| Compound | Symmetry | Case | Method | Result |
|---|---|---|---|---|
| Sc4Pd2AuAg | R-3m | neutral Pd-on-Au antisite, 32-atom cell | DFT (r2SCAN) | density of states within about 0.4 eV of the Fermi level 0.716 states/eV per atom |
| cubic Nb2VMo | F-43m, #216 | neutral vanadium vacancy, periodic cell with 32 atoms | vdW-DF-C09 | density of states within about 0.4 eV of the Fermi level 1.125 states/eV per atom |
| rhombohedral LaNiO3 | - | substitutional rhodium impurity at the nickel site, Rh doping level: 25% | hybrid DFT (HSE06) | density of states within about 0.4 eV of the Fermi level 0.001 states/eV per atom; net spin moment of the cell 5 μB; largest spin moment on one atom 1.678 μB |
| In3As2Sb | P-3m1 | - | HISS | density of states within about 0.4 eV of the Fermi level 0.390 states/eV per atom |